Calculated properties

r2SCAN gives Ca6SeTe5 (C2/m) a B_0 of 41 GPa. MACE-MPA-0 (machine-learned potential) predicts that Sr2PdTeO6 (C2/m, #12) has a B_0 of 96 GPa. SevenNet-0 (machine-learned potential) gives Hg3ZnTe4 (I-42m, #121) a B_0 of 37 GPa. HSE06 predicts that Mn5BeTe6 (Cm, #8) (remark: not the ground state) has a B_0 of 43 GPa. PET-OMAD-S (machine-learned potential) gives Mg3Ag2Ga9 (Immm, #71) a B_0 of 62 GPa. PBEsol gives Au2Ag7Ga2 (C2/m) a B_0 of 116 GPa. PBEsol gives MgIr4 (I4/m, #87) a B_0 of 275 GPa. PET-OMat-S (machine-learned potential) predicts that galena (PbS) (Fm-3m) has a B_0 of 49 GPa. In experiments on it, the bulk modulus is 58.6 GPa (galena, single crystal, 298 K, adiabatic). r2SCAN gives Ti2Co3Ir2Pt (C2/m, #12) a B_0 of 268 GPa. PET-MAD-S 1.6 (machine-learned potential) gives Ti3TaRu4 (P4/mmm, #123) a B_0 of 159 GPa. PET-OMat-S+D3(BJ) (machine-learned potential) gives BiSbSe3 (Pmn21) a B_0 of 33 GPa. PET-MAD-S 1.6 (machine-learned potential) gives Mg3Au2In (Pmc21, #26) a B_0 of 65 GPa. PET-OMAD-S (machine-learned potential) gives Cs2TeCl4Br2 (I4/mmm, #139) a B_0 of 10 GPa. MACE-MPA-0 (machine-learned potential) predicts that Nb8Ni3Pt (C2/m, #12) has a B_0 of 191 GPa. PBEsol predicts that BaSrAl4S4Se4 (C222, #21) has a B_0 of 36 GPa. PBEsol predicts that Ba2SrAg3O6 (C2/m) (remark: doubtful: it relaxed to a cell whose proportions differ from the given one's by over 8%) has a B_0 of 99 GPa.